Computed values

a regular C-C bond with added 2 H near the interface of SiO2 on the polar faces of 4H-SiC (model 4) (d = 1.1 Å into 4H-SiC, interface 1: SiO2/Si-face 4H-SiC(0001)) was studied in DFT-HSE06 (remark: one site in one model; the passivant doesn't stay bonded at the defect; the defect moves or rebonds away from this site; this method missed its lab check), where its isotropic C-13 hyperfine coupling of the atom with the most spin (charge state +3) equals 167.9 MHz.